Computed values

zinc-blende AsGa, Tiᵢ, charge +1, spin 3/2, about Td symmetry, nucleus: As with 4 Ga at 2.39 to 2.46 Å, 5.02 Å from the atom with the most spin, mean of 4 alike | PBEsol on HSE06 geometries (remark: the isotropic part lacks core polarization; in a test radical the isotropic part was over 25% off the all-electron value) | isotropic ⁷⁵As hyperfine coupling a 12.0 MHz | axial ⁷⁵As hyperfine coupling b (A∥ = a + 2b) -0.45 MHz